Computed values

compound, case, theory, remark, result
near-interface Ga dangling bond with three N back-bonds at SiO2/GaN(1-100), "d_int = 0.7 Å (in GaN, from interface #2)", HSE06, one site in one model; this method failed its lab check on Si and SiC, "ε(+1/0) − E_VBM, GaN 2.91 eV; (+1/0) charge transition level below the CBM of GaN 0.30 eV; (+1/0) charge transition level above the VBM of amorphous SiO2 4.18 eV; (+1/0) charge transition level below the CBM of amorphous SiO2 3.29 eV"
vacant N site near the boundary between Al2O3 and GaN(0001), "in GaN, 1.5 Å from interface 1 (GaN (0001), Ga face, against Al2O3), 4 Ga neighbours", HSE06, one site in one model; one charge is only metastable; the defect moves or rebonds away from this site; includes a wider rearrangement of the stack; this method missed its lab check, "ε(+1/0) − E_VBM, GaN 3.91 eV; (+1/0) charge transition level below the CBM of GaN -0.69 eV; (+1/0) charge transition level above the VBM of amorphous Al2O3 4.32 eV; (+1/0) charge transition level below the CBM of amorphous Al2O3 1.12 eV; ε(+1/-1) − E_VBM, GaN 3.32 eV; (+1/-1) charge transition level below the CBM of GaN -0.11 eV"